Calculated properties

LaY3BiTe3 (Pm-3m); r²SCAN, from the optical spectrum; plasma energy of the free electrons: 4.59 eV
LaCaO2 (I41/amd, no. 141); r²SCAN, from the optical spectrum; plasma energy of the free electrons: 4.84 eV